First-principles data

DD-r2SCAN predicts that the W interstitial in monoclinic hafnium(IV) oxide in P2_1/c, #14 (μ_tot(q = +1) = 1 μB, μ_tot(q = 0) = 0 μB) (remark: the spin is unsure; the host also self-traps holes; such values missed their lab check) has a full width at half maximum of the emission band at 0 K for hole capture at charge 0 of 0.48 eV.
DD-r2SCAN gives a missing O atom complexed with a La-on-Al substitution in sapphire (aluminum(III) oxide) (μ_tot(q = +3) = 1 μB, μ_tot(q = +2) = 0 μB) (remark: such values missed their lab check) an emission linewidth at 0 K for electron capture by the +3 charge state of 0.82 eV.